Calculated properties

K<sub>2</sub>Pt(IO<sub>3</sub>)<sub>6</sub> [R-3] by r²SCAN → formation energy per atom -0.60 eV per atom
Bi7TiSb24Se48 [Cm] by r2SCAN+rVV10 (remark: the magnetic order is undecided) → largest atomic magnetic moment 0.85 μ_B, μ_0M_s 0.01 T, magnetic energy difference ΔE = E<sub>other</sub> − E<sub>FM</sub> (lowest-energy other order) 0.0 meV per magnetic atom
LiAg<sub>4</sub>Sb (151) surface [Cmmm] by r²SCAN → E<sub>vac</sub> − E<sub>F</sub> 4.21 eV
infinite-layer SrCuO<sub>2</sub> by r²SCAN → mean atomic volume 13.2 A^3/atom
Fe<sub>3</sub>GaSi<sub>2</sub> [P-3m1] by PBEsol → calculated density 7.65 g/cm3, decomposition energy ΔE<sub>d</sub> (compound minus competing phases) 38 meV atom⁻¹, DOS at E<sub>F</sub> 0.55 per eV per atom
TbZnGe [P6<sub>3</sub>/mmc] by r²SCAN → formation energy per atom -0.80 eV per atom
Ag<sub>2</sub>GeSeS<sub>2</sub> (100) surface [Imm2] by r2SCAN+rVV10 → surface formation energy 0.38 J/m²
BaSr<sub>2</sub>Br<sub>6</sub> [P-31m] by r2SCAN+rVV10 → calculated density 3.72 g/cm3, decomposition energy ΔE<sub>d</sub> (compound minus competing phases) 84 meV atom⁻¹, cohesive energy E<sub>c</sub> 4.05 eV per atom
HfNb3C4 [Cmmm], (100) surface by r²SCAN → surface formation energy 1.61 J/m²
Pb<sub>2</sub>IBrF<sub>2</sub> (110) surface [P4/nmm] by r2SCAN+rVV10 → depth of the valence band maximum below the vacuum level in semilocal DFT 6.10 eV, electron affinity at the semilocal level 3.78 eV
Mg24Zn4Ni3GeO32 [I4/mmm], (100) surface by r2SCAN+U → surface formation energy 0.97 J/m²
Rb<sub>4</sub>B<sub>9</sub>S<sub>9</sub> [P-1] by the study of doping limits (r2SCAN, against HSE06's band edges) → n-type pinning energy below the CBM 1.12 eV
K<sub>2</sub>Nb<sub>3</sub>F<sub>9</sub> (010) surface [C2/m] by r²SCAN → surface formation energy 0.17 J/m²
Bi<sub>8</sub>PtSi<sub>7</sub>O<sub>28</sub> [P1] by r²SCAN → calculated density 6.84 g/cm3, decomposition energy ΔE<sub>d</sub> (compound minus competing phases) 96 meV atom⁻¹, cohesive energy E<sub>c</sub> 5.13 eV per atom
As<sub>2</sub>Se<sub>2</sub>S [C2/m] by r2SCAN+rVV10 → magnetization M 0.00 Bohr magnetons per atom
NaInSe2 [R-3m] by HSE06 → magnetization M 0.00 Bohr magnetons per atom
Li<sub>3</sub>Ga<sub>2</sub> [R-3m] by r²SCAN → compression modulus 42 GPa
Ti<sub>5</sub>Si<sub>3</sub>B [P6<sub>3</sub>/mcm] by r²SCAN → calculated E<sub>gap</sub> 0.00 eV
Sc<sub>5</sub>Pd<sub>2</sub>Ga<sub>5</sub> (013) surface [Immm] by r²SCAN → surface formation energy 1.43 J/m²
Cu<sub>3</sub>AlSe<sub>4</sub> [I-42m] by r²SCAN → formation energy per atom -0.48 eV per atom
Ac<sub>2</sub>Ru [Pnma] by r²SCAN → magnetization M 0.00 Bohr magnetons per atom
TlGaF<sub>6</sub> (01-12) surface [R-3] by r2SCAN+rVV10 → depth of the valence band maximum below the vacuum level in semilocal DFT 10.84 eV, electron affinity at the semilocal level 7.23 eV
BaSn<sub>2</sub>Cl<sub>6</sub> [C2/m] by HSE06+D3 → calculated E<sub>gap</sub> 3.91 eV
Hf<sub>7</sub>MoO<sub>16</sub> [Fm-3m] by r2SCAN0 → mean atomic volume 10.5 A^3/atom